Computed values

One CO molecule in porous organosilicate glass (SiCOH) with two methyl groups to three Si (modelled as Si27C18O45H54) (at one cell's bottleneck, centred 3.02 Å from the nearest atom of the undisturbed glass, closest contact O to H 2.97 Å) was studied in rev-vdW-DF2 on r2SCAN+rVV10 geometries (remark: not checked against measurements; the glass is a bond-switching model; a lower path may be missing; the top is approximate, as no saddle converged), where its barrier to permeation (highest point of the easiest path through the glass, relative to the free gas) equals -0.11 eV and its barrier to diffusion (highest point of the easiest path through the glass, relative to the lowest site) equals 0.10 eV.

One triplet O2 molecule in low-density non-crystalline SiO2 (at one cell's bottleneck, centred 3.15 Å from the nearest atom of the undisturbed glass, closest contact O to O 3.12 Å) was studied in PBE0-D3(BJ) on r2SCAN+rVV10 geometries (remark: not checked against measurements; the glass is a bond-switching model; the search can miss sites where the gas takes an electron or reacts; the top is approximate, as no saddle converged), where its barrier to permeation (highest point of the easiest path through the glass, relative to the free gas) equals -0.15 eV and its barrier to diffusion (highest point of the easiest path through the glass, relative to the lowest site) equals 0.06 eV.

Within r2SCAN+rVV10, one He atom in Si40O40N18C10H14 model of amorphous SiOCN with 11 at.% hydrogen (at one cell's bottleneck, in a ring of 9 Si, 6 N and 3 O atoms, centred 1.66 Å from the nearest atom of the undisturbed glass, closest contact He to H 1.85 Å) (remark: not checked against measurements; the glass is a bond-switching model) is found to have a barrier to permeation (highest point of the easiest path through the glass, relative to the free gas) of 0.22 eV, a barrier to diffusion (highest point of the easiest path through the glass, relative to the lowest site) of 0.26 eV and a zero-point correction to the barrier to permeation of 0.04 eV.

One N2 molecule in SiN:H (amorphous, H content 20 at.%, model Si44N62H26) (at one cell's bottleneck, in a ring of 9 Si and 9 N atoms, centred 1.68 Å from the nearest atom of the undisturbed glass, closest contact N to H 2.06 Å) was studied in PBE0-D3(BJ) on r2SCAN+rVV10 geometries (remark: not checked against measurements; the glass is a bond-switching model; for the intact gas, which may also react with the glass), where its barrier to permeation (highest point of the easiest path through the glass, relative to the free gas) equals 1.09 eV and its barrier to diffusion (highest point of the easiest path through the glass, relative to the lowest site) equals 1.49 eV.

One CO2 molecule in organosilicate glass (SiCOH) with CH3/Si = 1/3 (Si30C10O55H30 model) (at one cell's bottleneck, centred 2.33 Å from the nearest atom of the undisturbed glass, closest contact O to H 2.23 Å) was studied in r2SCAN on r2SCAN+rVV10 geometries (remark: not checked against measurements; the glass is a bond-switching model), where its barrier to permeation (highest point of the easiest path through the glass, relative to the free gas) equals 0.10 eV and its barrier to diffusion (highest point of the easiest path through the glass, relative to the lowest site) equals 0.24 eV.

Within rev-vdW-DF2 on r2SCAN+rVV10 geometries, one NO molecule in fluorinated silicate glass (SiOF) containing 7 at.% F (Si36F8O68 cell) (at one cell's bottleneck, in a ring of 8 Si and 8 O atoms, centred 2.41 Å from the nearest atom of the undisturbed glass, closest contact N to O 2.66 Å) (remark: not checked against measurements; the glass is a bond-switching model; the search can miss sites where the gas takes an electron or reacts) is found to have a barrier to permeation (highest point of the easiest path through the glass, relative to the free gas) of 0.26 eV and a barrier to diffusion (highest point of the easiest path through the glass, relative to the lowest site) of 0.54 eV.

Within r2SCAN on r2SCAN+rVV10 geometries, one HF molecule in Si28B24N54C8H10 model of amorphous SiBCN with 8 at.% hydrogen (remark: not checked against measurements; the glass is a bond-switching model; for the intact gas, which may also react with the glass; may be too low, as a cell with no path isn't counted; in some cells the gas reacts beyond the saddle) is found to have a barrier to permeation (highest point of the easiest path through the glass, relative to the free gas, median over 3 cells) of 0.03 eV and a barrier to diffusion (highest point of the easiest path through the glass, relative to the lowest site, median over 3 cells) of 0.72 eV.

Within rev-vdW-DF2 on r2SCAN+rVV10 geometries, one H2 molecule in Ta2O5 in non-crystalline form (at one cell's bottleneck, in a ring of 5 Ta and 5 O atoms, centred 1.48 Å from the nearest atom of the undisturbed glass, closest contact H to O 2.12 Å) (remark: not checked against measurements; a learned potential made the glass) is found to have a barrier to permeation (highest point of the easiest path through the glass, relative to the free gas) of 1.15 eV and a barrier to diffusion (highest point of the easiest path through the glass, relative to the lowest site) of 1.18 eV.